First-principles data

ZrPI, sheet by DFT (PBEsol) (remark: doubtful) → ionisation energy 6.40 eV
trigonal InGaAlAs₃ [P3m1] by HSE06@PBE → calculated minimum direct energy gap 0.885 eV
monoclinic HfVTe₄ [P2/m], Fe-for-vanadium substitution, substituted fraction x = 1/4 by rev-vdW-DF2 → substitutional energy 1.10 eV
L10 FePd [P4/mmm] by DFT (PBE) → length of lattice vector a 2.709 Å, c-axis lattice parameter 3.770 Å, mass per unit volume 9.740 g/cc, mean nearest-neighbour (NN) spacing 2.687 Å, minimum interatomic distance 2.687 Å; vs measured: a = 2.73, c = 3.73 Å (L1_0, small primitive tetragonal cell)